Computed values

PBEsol on HSE06 geometries run on hexagonal lanthanum oxide, Zr–Y defect pair (Zr(La)–Y(La)), charge 0, spin 1/2, about Cs symmetry, nucleus: La with 7 O at 2.34 to 2.77 Å, 6.46 Å from the atom with the most spin, mean of 2 alike (remark: this charge is never the stable one) finished: local spin population from Voronoi analysis = 0.006 electrons
PBEsol on HSE06 geometries run on monoclinic hafnium oxide (space group P2_1/c), W–Sn defect pair (W(Hf)–Sn(Hf)), charge -1, spin 1/2, about C1 symmetry, nucleus: Sn with 6 O at 2.06 to 2.39 Å, part of the defect, 3.43 Å from the atom with the most spin (remark: this charge is never the stable one; may be spin-contaminated) finished: local spin population from Voronoi analysis = -0.212 electrons
PBEsol on HSE06 geometries run on 4H-silicon carbide, C vacancy adjacent to vanadium substituting for Si, 4H polytype, charge 0, spin 1/2, on the hexagonal site of C and the hexagonal site of Si, about Cs symmetry, nucleus: Si with 4 C at 1.87 to 1.89 Å, 5.17 Å from the atom with the most spin, mean of 2 alike finished: local spin population from Voronoi analysis = -0.003 electrons
r2SCAN on HSE06 geometries run on hexagonal boron nitride, O–Mg defect pair (O(N)–Mg(B)), at the measured lattice, charge +1, spin 1/2, about Cs symmetry, nucleus: N with 3 B at 1.44 to 1.45 Å, 2.43 Å from the atom with the most spin, mean of 2 alike, the lower in isotropic coupling's size of 2 such finished: local spin population from Voronoi analysis = 0.032 electrons
HSE06 run on diamond-cubic Ge (space group Fd-3m), N on Ge's site next to Si on Ge's site, at the measured lattice, charge 0, spin 1/2, about Cs symmetry, nucleus: Si with 1 N at 1.80 Å and 3 Ge at 2.42 to 2.50 Å, part of the defect, 3.8 Å from the atom with the most spin finished: local spin population from Voronoi analysis = 0.011 electrons, p contribution to the site's PAW-sphere spin magnetisation = 0.002 electrons, d-orbital spin population in the atom's PAW sphere = 0.001 electrons
HSE06 run on cassiterite (tin dioxide), Ca substituting for Sn (Ca(Sn)), charge +1, spin 3/2, about Cs symmetry, nucleus: Sn with 6 O at 2.00 to 2.13 Å, 2.13 Å from the atom with the most spin (remark: the ground state is unsure) finished: local spin population from Voronoi analysis = -0.006 electrons, PAW-sphere s spin population of the atom = -0.004 electrons, p contribution to the site's PAW-sphere spin magnetisation = -0.007 electrons, d-orbital spin population in the atom's PAW sphere = -0.002 electrons, f-projected spin magnetization within the atom's PAW sphere = 0.001 electrons
r2SCAN on HSE06 geometries run on HfZrO4 (space group Pc), Sr on Hf's site next to W on Hf's site, polar orthorhombic phase, Hf and Zr in alternate (001) planes, charge -2, spin 1, about C1 symmetry, nucleus: Hf with 7 O at 2.04 to 2.24 Å, 3.47 Å from the atom with the most spin finished: local spin population from Voronoi analysis = 0.005 electrons
DD-PBE0 on HSE06 geometries run on zircon-type ZrSiO4, P substituting for Si (P(Si)), charge 0, spin 1/2, about Cs symmetry, nucleus: Zr with 8 O at 2.19 to 2.33 Å, with the most spin (remark: this charge is never the stable one) finished: local spin population from Voronoi analysis = 0.723 electrons
DD-PBE0 on HSE06 geometries run on zincblende Si0.5Ge0.5, Tc substituting for Si (Tc(Si)), an ordered alloy, charge 0, spin 1/2, about D2d symmetry, nucleus: Si with 4 Ge at 2.40 Å, 7.85 Å from the atom with the most spin, mean of 8 alike finished: local spin population from Voronoi analysis = -0.001 electrons
HSE06 run on monoclinic zirconia, vanadium substituting for Zr, charge 0, spin 1/2, about C1 symmetry, nucleus: V with 6 O at 1.76 to 2.35 Å, part of the defect and with the most spin finished: local spin population from Voronoi analysis = 1.005 electrons, PAW-sphere s spin population of the atom = 0.007 electrons, p contribution to the site's PAW-sphere spin magnetisation = 0.007 electrons, d-orbital spin population in the atom's PAW sphere = 0.984 electrons
HSE06 run on diamond cubic Si (space group Fd-3m), Se on Si's site next to Sn on Si's site, charge +1, spin 1/2, about C3v symmetry, nucleus: Si with 4 Si at 2.35 to 2.36 Å, 3.87 Å from the atom with the most spin, mean of 3 alike (remark: probably depends on the cell's size) finished: local spin population from Voronoi analysis = 0.007 electrons, PAW-sphere s spin population of the atom = 0.001 electrons, p contribution to the site's PAW-sphere spin magnetisation = 0.001 electrons
DD-PBE0 on HSE06 geometries run on zincblende gallium phosphide, vacancy–Te defect pair (V(Ga)–Te(P)), charge -1, spin 1/2, about Cs symmetry, nucleus: Ga with 4 P at 2.33 to 2.39 Å, 5.88 Å from the atom with the most spin, mean of 2 alike finished: local spin population from Voronoi analysis = 0.010 electrons